Calculated properties

lithium metaarsenate (C2/c) (start: r²SCAN, carriers: holes) was studied in G0W0 from r2SCAN, with spin-orbit coupling where it matters, averaged at 300 K, over all directions, where its G₀W₀ mean hole effective mass mh* equals 4.70 m₀.

Within G0W0 from r2SCAN, with spin-orbit coupling where it matters, averaged at 300 K, over all directions, zinc-blende GaAs (F-43m) is found to have a G₀W₀ mean hole effective mass mh* of 0.389 m₀. Measurements on it find a hole mass of 0.5 m_e (averaged).

GeSi3 (P-4m2) was studied in G0W0 from r2SCAN, with spin-orbit coupling where it matters, averaged at 300 K, over all directions, where its G₀W₀ mean hole effective mass mh* equals 0.374 m₀.

lanthanum bismuth oxide (La3BiO6) (R-3) was studied in G0W0 from r2SCAN, with spin-orbit coupling where it matters, averaged at 300 K, over all directions, where its G₀W₀ mean hole effective mass mh* equals 2.61 m₀.

Within G0W0 from r2SCAN, with spin-orbit coupling where it matters, averaged at 300 K, over all directions, scandium indium oxide (ScInO3) (R-3) is found to have a G₀W₀ mean hole effective mass mh* of 2.35 m₀.

Within G0W0 from r2SCAN, with spin-orbit coupling where it matters, averaged at 300 K, over all directions, YTa3O9 (P21/m) (start: r²SCAN, carriers: holes) is found to have a G₀W₀ mean hole effective mass mh* of 1.78 m₀.

Within G0W0 from r2SCAN, with spin-orbit coupling where it matters, averaged at 300 K, over all directions, HfO2 (P42/nmc) is found to have a G₀W₀ mean hole effective mass mh* of 1.80 m₀.

Within G0W0 from r2SCAN, with spin-orbit coupling where it matters, averaged at 300 K, over all directions, aluminium arsenate (P3121) is found to have a G₀W₀ mean hole effective mass mh* of 8.57 m₀.

Within G0W0 from r2SCAN, with spin-orbit coupling where it matters, averaged at 300 K, over all directions, Ga3Sr3SbSi2O14 (P321) is found to have a G₀W₀ mean hole effective mass mh* of 8.43 m₀.

barium zirconium titanium oxide (Ba4Zr3TiO12) (P4/mmm) was studied in G0W0 from r2SCAN, with spin-orbit coupling where it matters, averaged at 300 K, over all directions, where its G₀W₀ mean hole effective mass mh* equals 2.83 m₀.

Within G0W0 from r2SCAN, with spin-orbit coupling where it matters, averaged at 300 K, over all directions, bismuth titanium oxide (Bi2TiO5) (Cmc21) is found to have a G₀W₀ mean hole effective mass mh* of 1.98 m₀.

HgAg4Ge2S7 (Cc) was studied in G0W0 from r2SCAN, with spin-orbit coupling where it matters, averaged at 300 K, over all directions, where its G₀W₀ mean hole effective mass mh* equals 1.398 m₀.

ordered Hg0.8Zn0.2S (R3m) (start: HSE06, carriers: holes) was studied in G0W0 from HSE06, with spin-orbit coupling where it matters, averaged at 300 K, over all directions, where its G₀W₀ mean hole effective mass mh* equals 0.971 m₀.

Within G0W0 from r2SCAN, with spin-orbit coupling where it matters, averaged at 300 K, over all directions, Ga7AlP8 (F-43m) is found to have a G₀W₀ mean hole effective mass mh* of 0.519 m₀.

Ca2Sr2Sb2O (I4/mmm) (start: r²SCAN, carriers: holes) was studied in G0W0 from r2SCAN, with spin-orbit coupling where it matters, averaged at 300 K, over all directions, where its G₀W₀ mean hole effective mass mh* equals 0.39 m₀.

yttrium aluminum oxide (Y3AlO6) (R-3) was studied in G0W0 from r2SCAN, with spin-orbit coupling where it matters, averaged at 300 K, over all directions, where its G₀W₀ mean hole effective mass mh* equals 2.19 m₀.

Within G0W0 from r2SCAN, with spin-orbit coupling where it matters, averaged at 300 K, over all directions, strontium gold tantalum oxide (Sr2AuTaO6) (P21/m) (start: r²SCAN, carriers: holes) is found to have a G₀W₀ mean hole effective mass mh* of 5.51 m₀.

ordered Cd0.8Zn0.2Te (R3m) was studied in G0W0 from r2SCAN, with spin-orbit coupling where it matters, averaged at 300 K, over all directions, where its G₀W₀ mean hole effective mass mh* equals 0.511 m₀.

Within G0W0 from r2SCAN, with spin-orbit coupling where it matters, averaged at 300 K, over all directions, Ba5Ta4O15 (P-3m1) is found to have a G₀W₀ mean hole effective mass mh* of 3.82 m₀.

Within G0W0 from r2SCAN, with spin-orbit coupling where it matters, averaged at 300 K, over all directions, Cd2Sn3O8 (P4332) is found to have a G₀W₀ mean hole effective mass mh* of 7.04 m₀.

sodium indium selenide (NaInSe2) (R-3m) was studied in G0W0 from r2SCAN, with spin-orbit coupling where it matters, averaged at 300 K, over all directions, where its G₀W₀ mean hole effective mass mh* equals 0.878 m₀.

Within G0W0 from r2SCAN, with spin-orbit coupling where it matters, averaged at 300 K, over all directions, calcium bismuth hydride (Ca2BiH) (P4/nmm) is found to have a G₀W₀ mean hole effective mass mh* of 0.409 m₀.

Within G0W0 from r2SCAN, with spin-orbit coupling where it matters, averaged at 300 K, over all directions, BeAg2GeS4 (I-4) is found to have a G₀W₀ mean hole effective mass mh* of 1.189 m₀.

Within G0W0 from r2SCAN, with spin-orbit coupling where it matters, averaged at 300 K, over all directions, Ca3Ga3NbSi2O14 (P321) is found to have a G₀W₀ mean hole effective mass mh* of 2.28 m₀.